Computed values

Tb3Al in #221, ε = +2% along [111], all other strain components zero
functional: SevenNet-0 (machine-learned potential)
strain energy: 2.299 meV/atom
uniaxial stress (tension positive): 1.312 GPa

Au2NiAg in #216
functional: r²SCAN
mean atomic volume: 15.8 Å³ per atom

C14 HfFe2 in P63/mmc
functional: GGA-PBEsol
net magnetization: 0.97 μB per atom
expt.: HfFe2 (MgCu2 type, Fd-3m): saturation moment per atom 0.973 μB

WTiO4 in #65
functional: PET-OMat-S (machine-learned potential)
remark: doubtful: it relaxed to a cell whose proportions differ from the given one's by over 8%
mean atomic volume: 11.5 Å³ per atom

boehmite (HAlO2) in #36
functional: LDA
hole effective mass (harmonic mean over directions): 1.202 mₑ

Na2PdC2 in #164, 10 GPa
functional: rSCAN
hole effective mass (harmonic mean over directions): 1.532 mₑ

CoCu2Ag3In6 in #10
functional: GGA-PBEsol
remark: doubtful: it includes the strain energy of another functional's geometry
E_form: 0.04 eV atom⁻¹

CdPbSe2 in P3m1
functional: PET-OMat-S (machine-learned potential)
mean atomic volume: 34.9 Å³ per atom

SbB6N7 in #42
functional: LDA
calculated band gap: 0.00 eV

CaSn2CdO4 in Pm, at 3 GPa
functional: GGA-PBE
calculated Eg (direct): 1.329 eV

Mn6Ni2CN in #123
functional: PET-OMat-S (machine-learned potential)
mean atomic volume: 11.4 Å³ per atom

SnSi5C6 in #156, under biaxial strain of -3% in the (0001) plane
functional: GFN1-xTB (tight binding)
electron effective mass m*: 0.96 mₑ

GaSe, 2D slab, uniaxial ε = +0.5% along the shortest lattice translation
functional: r²SCAN
IP: 6.06 eV

BaFe2TiO6 in #146, using the BaFe2HfO6 cell parameters
functional: HSE
net magnetization: 0.00 μB per atom

ordered Cd0.875Zn0.125S in #156, under biaxial strain of +1.6% in the (11-20) plane
functional: LDA
hole effective mass (harmonic mean over directions): 0.291 mₑ
strain energy: 3.502 meV/atom
average in-plane normal stress (+ tensile, − compressive): 1.496 GPa

Sc6YN7 in #166
functional: PET-OMAD-S (machine-learned potential)
GH: 157.3 GPa
Young's modulus (Voigt–Reuss–Hill average): 372.1 GPa
C11: 402.8 GPa
C12: 92.97 GPa
C13: 88.93 GPa
C33: 412.2 GPa